formula  symmetry  system  functional  remark  result
monoclinic Ga2AsP  Cm, monoclinic  uniaxial strain ∥ [001]: +2%  PET-OMat-S (machine-learned potential)  -  energy relative to the unstrained cell 4.046 meV/atom; uniaxial stress, positive in tension 2.847 GPa
hexagonal Pd4GePb  P-6m2, hexagonal  -  PBE+rVV10L  doubtful: it includes the strain energy of another functional's geometry  formation energy -0.3 eV per atom
Sc4PO4Cl  C2/m  -  DFT (PBE)  -  mean distance from the Sc site to its first shell of neighbours 2.114 Å
GaS  -  sheet  revTPSS  -  computed band gap 2.6 eV
tetragonal Pt5B (platinum boride)  I4/mmm, tetragonal  -  DFT (PBE)  -  density 18.59 g/cm³; mean distance to the nearest neighbour 2.280 Å; lattice constant a 3.224 Å; lattice constant c 16.95 Å; mean distance from the Pt site to its first shell of neighbours 2.580 Å
monoclinic Sn4Ge4SeTe7  Cm, monoclinic  biaxial ε∥ = -2.25%, (100) plane  DFT (PBEsol)  -  volume 28 Å³ per atom
orthorhombic CaSrCuO3 (calcium strontium copper oxide)  Imm2, orthorhombic  -  PBE+rVV10L  doubtful: it includes the strain energy of another functional's geometry  formation energy -2.2 eV per atom
GeSnI4  -  sheet, -1.5% biaxial strain in its plane  DFT (PBEsol)  -  computed band gap 1.9 eV
cubic intermetallic Ni2CuSn  F-43m, cubic  under an applied pressure of 4 GPa  DFT (PBE)  -  lattice constant a 5.953 Å; density 9.434 g/cm³; mean distance to the nearest neighbour 2.578 Å; shortest distance from Ni to its first shell of neighbours 2.578 Å; longest distance from Ni to its first shell of neighbours 2.578 Å; change in volume -2.552 %
cubic perovskite calcium zirconate  -  -  DFT (PBEsol)  -  electron effective mass 0.50 electron masses
monoclinic GeMgO2  P21/m, monoclinic  -  PBE+D3(BJ)  -  bulk modulus 60 GPa
orthorhombic Mg2SnSiN4  Aem2, orthorhombic  -  MACE-MPA-0 (machine-learned potential)  -  shear modulus (Hill average) 67.69 GPa; Young's modulus (Hill average) 173.6 GPa; highest zone-centre vibration of the computed cell 823.9 cm⁻¹; energy relative to the I-4 order 37.60 meV/atom; Poisson's ratio (Hill average) 0.282; longitudinal speed of sound in a polycrystal 7.349 km/s